Calculated properties

| compound | space group | system | theory | remark | result |
|---|---|---|---|---|---|
| tetragonal GaKPo$_2$ | I4/mcm, #140 | - | HSE06 | - | frequency of the lowest Γ-point optical mode (negative values denote imaginary frequencies) 44.14 cm⁻¹ |
| monoclinic HfRb$_2$Br$_4$I$_2$ | C2/m, #12 | +2.4% uniaxial strain along [010], other dimensions held | HSE06 | - | calculated band-gap energy 3.84 eV |
| tetragonal zirconium vanadium carbide (ZrV$_5$C$_6$) | P4/mmm, #123 | - | HSE06 | doubtful: it includes the strain energy of another functional's geometry | enthalpy of formation -0.50 eV atom⁻¹ |
| tetragonal BeSe (beryllium selenide) | P4$_2$/mnm, #136 | -2% uniaxial strain along [001] | PBEsol | - | frequency of the lowest Γ-point optical mode (negative values denote imaginary frequencies) 37.67 cm⁻¹; Tr(κ$_L$)/3 at 300 K 40.16 W/(m K); lattice thermal conductivity κ$_⊥$ (normal to c) at 300 K 32.84 W/(m K); lattice thermal conductivity κ$_L$ along c at 300 K 54.81 W/(m K); mean κ$_{lat}$ of the monoisotopic crystal at T = 300 K 52.15 W/(m K) |
| tetragonal indium aluminum phosphide (InAlP$_2$) | P$\bar{4}$m2, #115 | +1% biaxial strain in the (001) plane | PET-OMat-S+D3(BJ) (machine-learned potential) | - | Tr(κ$_L$)/3 at 300 K 35.53 W/(m K); lattice thermal conductivity κ$_⊥$ (normal to c) at 300 K 40.40 W/(m K); lattice thermal conductivity κ$_L$ along c at 300 K 25.79 W/(m K); mean κ$_{lat}$ of the monoisotopic crystal at T = 300 K 35.62 W/(m K) |
| triclinic zinc tantalum vanadium oxide (ZnTaVO$_6$) | P1, #1 | - | PBEsol | - | crystallographic density D$_x$ 5.100 g cm⁻³; mean NN distance 1.793 Å; a 3.738 Å; unit cell dimension b 5.317 Å; unit-cell parameter c 6.834 Å; average distance d$_{avg}$ from V to the 2 nearest atoms 1.645 Å |
| rhombohedral Al$_4$InN$_3$As$_2$ | R3m, #160 | - | MACE-MPA-0 (machine-learned potential) | - | elastic modulus C$_{44}$ 34.97 GPa; Poisson's ratio ν$_H$ in the Hill approximation 0.350; empirically predicted hardness H$_V$ 5.402 GPa; longitudinal acoustic velocity (polycrystalline average) 5.983 km/s; speed of sound (shear waves, polycrystal) 2.874 km/s; Debye temperature from elastic constants 382.6 K |
| ZrGeO4 | Cmmm | - | SevenNet-0 (machine-learned potential) | - | enthalpy of formation -2.43 eV atom⁻¹ |